Simulation summary

crystal  symmetry  case  theory  remark  result
RuRhCdSn  F-43m, #216  in the unit cell of RuRhZnSn  r2SCAN  -  average DOS within approximately ±0.2 eV of the Fermi level 0.293 states/eV per atom; average vF 7.670 10⁵ m/s
NbMo₄Pt₂Ru  P-4m2, #115  -  PBEsol  -  elastic stiffness constant C33 484.3 GPa; elastic stiffness constant C44 57.09 GPa; VRH Poisson's ratio 0.349; longitudinal wave velocity of the polycrystalline aggregate 5.379 km/s; vt (polycrystal) 2.592 km/s; Debye temperature from elastic constants 349.6 K
Ti₂Ni₂InSb  I-42d, #122  -  PET-OMat-S (machine-learned potential)  -  incompressibility 119 GPa
Ag₂ZrCl₆  R-3, #148  (0001) plane strained biaxially by -1%  PET-MAD-S 1.6+D3(BJ) (machine-learned potential)  without LO-TO splitting  maximum zone-center phonon frequency (no LO-TO splitting) 323 cm-1
tetragonal SiS₂  -  -4.5% strain applied along the [001] axis  HSE06  -  computed energy gap 4.29 eV
Sc2Hf3N4  P-3m1  -  HSE06  -  computed energy gap 0.00 eV
ordered TiTa₀.₅Nb₀.₅N₂  I4/mmm, #139  -  LDA  -  average DOS within approximately ±0.2 eV of the Fermi level 0.434 states/eV per atom
ordered Cd₀.₇₅Zn₀.₂₅Te  Pmm2, #25  -  PBEsol  -  computed lowest direct bandgap 0.726 eV
Sc2InN  R-3m  -  LDA  -  average DOS within approximately ±0.2 eV of the Fermi level 0.541 states/eV per atom; average vF 4.379 10⁵ m/s
MgCuZn  Pm, #6  -  HSE06  -  computed energy gap 0.00 eV
ordered In₀.₂Ga₀.₂Al₀.₆N  R3m, #160  -  PET-MAD-S 1.6 (machine-learned potential)  -  frequency of the lowest Γ-point optical mode (negative values denote imaginary frequencies) 75.79 cm-1; lattice thermal conductivity at 300 K, averaged over x, y and z 80.31 W/mK; lattice thermal conductivity perpendicular to the c axis at 300 K 106.2 W/mK; lattice thermal conductivity κL along c at 300 K 28.60 W/mK; isotopically pure lattice thermal conductivity κ_pure at 300 K, averaged over x, y and z 84.18 W/mK
ordered CdS₀.₂Se₀.₆Te₀.₂  R3m, #160  -  r2SCAN  -  theoretical density 6.801 g cm⁻³; mean nearest-neighbour distance 2.834 Å; unit-cell parameter a 4.033 Å; c 49.84 Å; avg. NN distance at the Cd site (6 neighbors) 2.862 Å
ordered Fr₃SI₀.₅Br₀.₅  P-6m2, #187  -  PET-MAD-S 1.6 (machine-learned potential)  without LO-TO splitting  maximum zone-center phonon frequency (no LO-TO splitting) 249 cm-1
Si2SnGe  Cc  +2% uniaxial strain along [001], other dimensions held  HSE06  -  computed lowest direct bandgap 1.061 eV; strain energy 4.401 meV atom⁻¹; axial stress under uniaxial loading (tensile positive) 2.904 GPa
Sr4Ti3O10  I4/mmm  +1% biaxial strain in the (001) plane  AM05  -  computed lowest direct bandgap 2.098 eV
Hf3Ti2In  Cmmm  at 1.5 GPa  MS-PBEl  -  volume 19.9 Å³ per atom
InSiO3  P-31m  -  PBE0-1/3  -  volume 13.3 Å³ per atom
ordered Ge₀.₅Si₃.₅C  R3m, #160  pressure: 4 GPa  PBEsol  -  frequency of the lowest Γ-point optical mode (negative values denote imaginary frequencies) 67.68 cm-1
AgBC₄N₄  P-43m, #215  -2% strain applied along the [001] axis  LDA  -  strain energy 0.200 meV atom⁻¹; axial stress under uniaxial loading (tensile positive) -0.175 GPa
GaAlNP  P-4m2  -  vdW-DF3-opt1  -  average DOS within approximately ±0.2 eV of the Fermi level 0.086 states/eV per atom
SrCaAgAs  F-43m, #216  -  PET-OMAD-S (machine-learned potential)  -  volume 25.0 Å³ per atom
ordered CsCuClI₀.₅Br₀.₅  Amm2, #38  -  r2SCAN  -  direction-averaged optical dielectric constant 3.520; static refractive index n(0) averaged over directions 1.876
Ba₂Mg₂P₂O  P6₃/mmc, #194  -  PBEsol  -  Debye temperature from elastic constants 328.7 K
BiInS₃  P2₁/m, #11  (010) biaxial strain, ε∥ = +1.6%, ε⊥ = 0  PBEsol  without LO-TO splitting  maximum zone-center phonon frequency (no LO-TO splitting) 282 cm-1